crystal, system, theory, remark, result
amorphous Ga-Zn oxide (Ga:Zn = 1:1), "Ga atom (bonded to 4 O; 2.42 Å from the defect) at interstitial H (charge -1; as a hydroxyl; nearest metals Ga at 2.2 Å, Ga at 2.4 Å, Zn at 2.4 Å, Zn at 2.6 Å and Zn at 2.7 Å)", LAK on r2SCAN geometries, "such values missed their lab check; a learned potential made the glass; metals trap two of the electrons, and in HSE06 such forms are almost never as stable as charge +1; includes a lasting rearrangement of the glass", quadrupole coupling C_Q of ⁷¹Ga 18.4 MHz
"amorphous mixed oxide of indium, gallium and zinc in the atomic proportions 3:1:2", "Ga atom (bonded to 4 O and 1 H; to 5 O without the defect; 2.00 Å from the defect) at an O vacancy holding two H (charge +2; as one H on metal and a hydroxyl; the missing O was bonded to 1 In, 1 Ga and 2 Zn; nearest metals Zn at 1.7 Å, Ga at 2.0 Å, Zn at 2.1 Å, In at 3.0 Å and Ga at 3.4 Å)", HSE06 on r2SCAN geometries, such values missed their lab check; a learned potential made the glass; includes a lasting rearrangement of the glass, quadrupole coupling C_Q of ⁷¹Ga 22.3 MHz
non-crystalline Ga-Zn oxide of metal composition Ga:Zn = 5:1, "Ga atom (bonded to 4 O; 3.84 Å from the defect) at interstitial H (charge +1; as a hydroxyl; nearest metals Ga at 2.5 Å, Ga at 2.5 Å, Zn at 2.6 Å, Zn at 2.9 Å and Ga at 3.1 Å)", HSE06 on r2SCAN geometries, such values missed their lab check; a learned potential made the glass, quadrupole coupling C_Q of ⁷¹Ga 29.8 MHz
glassy Ga2O3, "Ga atom (with a share of the trapped electrons; neighbours O at 1.89, 1.94 and 1.95 Å; nearest metal Ga at 2.49 Å; 1.63 Å from the defect) at an O vacancy holding one H (charge -1; as H on metal; the missing O was bonded to 3 Ga; nearest metals Ga at 1.6 Å, Ga at 1.6 Å, Ga at 2.1 Å, Ga at 3.3 Å and Ga at 3.4 Å)", r²SCAN, "such values missed their lab check; a learned potential made the glass; metals trap two of the electrons, and in HSE06 such forms are almost never as stable as charge +1", quadrupole coupling C_Q of ⁷¹Ga -29.0 MHz; field-gradient asymmetry η 0.17
"amorphous mixed oxide of indium, gallium and zinc in the atomic proportions 5:1:3", "Ga atom (bonded to 4 O; 3.22 Å from the defect) at interstitial H (charge -1; as H on metal; nearest metals Zn at 1.7 Å, In at 1.8 Å, Zn at 2.6 Å, Zn at 3.1 Å and Ga at 3.2 Å)", HSE06 on r2SCAN geometries, such values missed their lab check; a learned potential made the glass; usually not the lowest form at this charge, quadrupole coupling C_Q of ⁷¹Ga 6.6 MHz
"amorphous mixed oxide of indium, gallium and zinc in the atomic proportions 4:2:3", "Ga atom (bonded to 5 O at 1.86 to 2.07 Å), quenched structure 2, no defects", HSE06 on r2SCAN geometries, such values missed their lab check; a learned potential made the glass, quadrupole coupling C_Q of ⁷¹Ga -11.3 MHz
a-InGaZnO4 (cooling rate 3 K/ps), "Ga atom (bonded to 4 O; 3.44 Å from the defect) at an O vacancy (charge 0; the missing O was bonded to 1 Ga and 3 Zn; nearest metals Ga at 1.6 Å, Zn at 1.8 Å, Zn at 1.8 Å, Zn at 3.1 Å and Ga at 3.4 Å)", HSE06 on r2SCAN geometries, such values missed their lab check; a learned potential made the glass, quadrupole coupling C_Q of ⁷¹Ga 34.5 MHz
amorphous In-Ga-Zn oxide (In:Ga:Zn = 1:1:2), "Ga atom (bonded to 4 O; 3.00 Å from the defect) at an O vacancy (charge +2; the missing O was bonded to 1 In and 2 Ga; nearest metals In at 2.2 Å, Ga at 3.0 Å, Ga at 3.0 Å, Zn at 3.1 Å and Ga at 3.4 Å)", LAK on r2SCAN geometries, such values missed their lab check; a learned potential made the glass, quadrupole coupling C_Q of ⁷¹Ga 25.3 MHz
amorphous In-Ga-Zn oxide (In:Ga:Zn = 2:1:1), "Ga atom (bonded to 5 O; to 4 O without the defect; 2.38 Å from the defect) at interstitial H (charge +1; as a hydroxyl; nearest metals Ga at 2.4 Å, In at 2.7 Å, In at 2.8 Å, Ga at 2.9 Å and Zn at 3.0 Å)", r²SCAN, such values missed their lab check; a learned potential made the glass, quadrupole coupling C_Q of ⁷¹Ga -15.4 MHz; field-gradient asymmetry η 0.75
"amorphous mixed oxide of indium, gallium and zinc in the atomic proportions 3:1:1", "Ga atom (bonded to 4 O; to 5 O without the defect; 2.96 Å from the defect) at interstitial H (charge +1; as a hydroxyl; nearest metals Ga at 2.4 Å, Zn at 2.7 Å, Zn at 2.8 Å, Zn at 2.9 Å and Ga at 3.0 Å)", LAK on r2SCAN geometries, such values missed their lab check; a learned potential made the glass, quadrupole coupling C_Q of ⁷¹Ga 25.5 MHz
amorphous In-Ga-Zn oxide (In:Ga:Zn = 1:1:4), "Ga atom (bonded to 4 O; 3.82 Å from the defect) at an O vacancy (charge +2; the missing O was bonded to 2 In and 2 Zn; nearest metals Zn at 2.4 Å, In at 2.4 Å, In at 2.4 Å, Zn at 2.9 Å and Zn at 3.4 Å)", r²SCAN, such values missed their lab check; a learned potential made the glass, quadrupole coupling C_Q of ⁷¹Ga -9.4 MHz; field-gradient asymmetry η 0.67
non-crystalline Ga-Zn oxide of metal composition Ga:Zn = 2:1, "Ga atom (bonded to 4 O at 1.82 to 1.87 Å), quenched structure 2, no defects", HSE06 on r2SCAN geometries, such values missed their lab check; a learned potential made the glass, quadrupole coupling C_Q of ⁷¹Ga -17.3 MHz
"amorphous mixed oxide of indium, gallium and zinc in the atomic proportions 1:2:1", "Ga atom (bonded to 4 O at 1.84 to 2.00 Å), quenched structure 2, no defects", r2SCAN with semicore states, such values missed their lab check; a learned potential made the glass, quadrupole coupling C_Q of ⁷¹Ga 27.2 MHz
non-crystalline In-Ga oxide of metal composition In:Ga = 1:1, "Ga atom (bonded to 4 O; 2.85 Å from the defect) at interstitial H (charge +1; as a hydroxyl; nearest metals Ga at 2.3 Å, Ga at 2.3 Å, Ga at 2.5 Å, Ga at 2.9 Å and In at 3.2 Å)", HSE06 on r2SCAN geometries, such values missed their lab check; a learned potential made the glass, quadrupole coupling C_Q of ⁷¹Ga -16.2 MHz
"amorphous mixed oxide of indium, gallium and zinc in the atomic proportions 1:4:1", "Ga atom (bonded to 4 O at 1.83 to 1.87 Å) (the 4th highest in coupling of 4 such), quenched structure 1, no defects", r2SCAN with semicore states, such values missed their lab check; a learned potential made the glass, quadrupole coupling C_Q of ⁷¹Ga -16.3 MHz
"amorphous mixed oxide of indium, gallium and zinc in the atomic proportions 1:3:6", "Ga atom (bonded to 5 O; to 4 O without the defect; 3.20 Å from the defect) at an O vacancy (charge 0; the missing O was bonded to 1 Ga and 3 Zn; nearest metals Zn at 1.5 Å, Zn at 1.6 Å, Zn at 1.9 Å, Ga at 2.6 Å and Zn at 3.1 Å)", LAK on r2SCAN geometries, such values missed their lab check; a learned potential made the glass; includes a lasting rearrangement of the glass, quadrupole coupling C_Q of ⁷¹Ga -12.1 MHz